First-principles data

When the metathesis reaction HfI4 + AlCl3 → HfClI3 + AlCl2I in the gas phase is calculated with PBE0-D3(BJ)//ωB97X-D3(BJ) (remark: not checked against measurements), the heat of reaction ΔH at 298 K is -4.3 kJ mol⁻¹.
We ran transition-state theory on rev-vdW-DF2//r²SCAN+rVV10 on the reaction [C5H14NSi]* + Hf(NMe2)4 → NMe2* + [C5H14NSi]Hf(NMe2)3* (Hf(NMe2)4 = tetrakis(dimethylamido)hafnium) at a full inhibitor layer of (dimethylamino)trimethylsilane (bound by SiMe3(NMe2) → SiC5H14N* + ½ H2; 2.0 per nm²) on bare Co(0001) (1.47 nm² cell, gas at 10 Pa) (remark: not checked against measurements; a structure isn't fully relaxed; from a constrained structure, not a true saddle; with estimated vibrations) and found that its log10 of the first-order rate constant for reaction of the adsorbed species, in s⁻¹, at 250 °C is -13.2.
When NH2 adsorbed on the Pt(111) surface is calculated with r²SCAN+rVV10//rev-vdW-DF2 (remark: the same calculation in rev-vdW-DF2 missed its lab check), the formation energy ΔEf with respect to gaseous NH3 and H2 is -0.31 eV.
When a C atom (bonded to 3 H and C) of intact adsorbed acetylacetone (enol) on clean (0001) surface of ruthenium (θ = 0.99 nm⁻²) is calculated with RPBE ΔSCF on r²SCAN+rVV10 geometries (remark: not checked against measurements), the core-level C 1s binding-energy shift (relative to C bonded to 3 H and C in gaseous Hacac, 1.49 Å from its heavy neighbour, after adding the adsorbate-free surface's work function) is -1.47 eV.
When an O atom (bonded to 3 Ga at 1.86 to 1.95 Å) in In-Ga-O in the amorphous phase (In:Ga at. ratio 1:5) (undefected host, quenched structure no. 1) is calculated with HSE06 on r²SCAN geometries (remark: such values missed their lab check; a learned potential made the glass), the nuclear quadrupole coupling constant C_Q of ¹⁷O is 6.29 MHz.
When Ru_2 supported on Si(100)(2×1)-Cl, two Cl per dimer (one on each dimer atom) (putative ground state, reactive adsorption included) is calculated with DFT (PBEsol) (remark: the same calculation in r2SCAN+rVV10 missed its lab check; an atom lies within the surface; may include a change of the surface itself; includes the cost of raising sunken adatoms to the surface; it reacts with the surface, and a lower structure may well be missing), the binding energy per atom relative to isolated adatoms (positive = bound) is 0.40 eV.
When an O atom (bonded to 4 In; 3.28 Å from the defect) at an O vacancy holding one H (charge -1; as H on metal; the missing O was bonded to 3 In; nearest metals In at 1.8 Å, In at 2.0 Å, In at 2.5 Å, Zn at 2.6 Å and In at 3.6 Å) in amorphous In-Ga-Zn oxide (In:Ga:Zn = 3:1:1) is calculated with LAK on r²SCAN geometries (remark: such values missed their lab check; a learned potential made the glass; metals trap two of the electrons, and in HSE06 such forms are almost never as stable as charge +1), the nuclear quadrupole coupling constant C_Q of ¹⁷O is -1.99 MHz.
We ran LAK on r²SCAN geometries on a Ga atom (bonded to 4 O; 3.81 Å from the defect) at an O vacancy (charge +2; the missing O was bonded to 1 In and 2 Ga; nearest metals Ga at 2.3 Å, In at 2.3 Å, Ga at 2.8 Å, Ga at 3.2 Å and Ga at 3.2 Å) in amorphous In-Ga-Zn oxide (In:Ga:Zn = 1:3:2) (remark: such values missed their lab check; a learned potential made the glass; the sign means little, as η is near 1) and found that its gallium-71 quadrupolar coupling C_Q is 18.3 MHz.